First-principles data

compound, symmetry, system, theory, shortest Ni-Si distance [Å]
NiSi (nickel monosilicide), No. 62, "(001) slab, MnP-type structure, axes b < a < c, 16.7 Å slab, cut between atomic planes 0.93 Å apart, with Si outermost on both sides, reconstructed in a cell of 5.11 × 6.69 Å, for the Ni atom 1.15 Å below the outermost atom", r2SCAN, 2.23